DFT results

According to r²SCAN+rVV10, Ba2CdPuS5 [Cmc21] has a hull distance of 3 meV per atom, an energy of cohesion of 4.67 eV/atom, a ρ of 5.50 g/cm3 and a heat of formation with spin-orbit effects included of -1.916 eV/atom. According to r²SCAN+rVV10, CsNa2Bi [P-3m1] has a me* of 0.12 m₀. At the r²SCAN+rVV10 level, Nb2NiSe6 [C2/m] shows a mean imaginary part of the interband dielectric function from 800 to 2500 nm of 6.8. According to r²SCAN+rVV10, the 119Sn Mössbauer spectrum of K2ZrSnTe4 [P2/m] has an isomer shift at Sn nuclei (CaSnO3 or SnO2 standard) of 3.48 mm/s, a tin quadrupole splitting Δ of -0.16 mm/s, a principal EFG component Vzz at the Sn site of 1.94 ×10²¹ V/m² and a tin electric field gradient (EFG) asymmetry parameter of 0.19. According to r²SCAN+rVV10, C7H5N [Pc] has an electron mass 5° off the c-axis of 1.9 m₀, a b-axis electron effective mass of 2.8 m₀ and an electron effective mass at 5° from the normal to the bc plane of 3.5 m₀. According to r²SCAN+rVV10, Tl3TmSb2Se6 [C2/m] has a me* of 0.23 m₀. According to r²SCAN+U, Cu6CoF12 [P-1] has a bulk modulus K of 78 GPa. At the r²SCAN level, CaCo2Ge2 [I4/mmm] shows an average Bader volume of Ca of 13.0 Å3, an average Bader volume of Co of 14.1 Å3 and an average Bader volume of Ge of 19.4 Å3.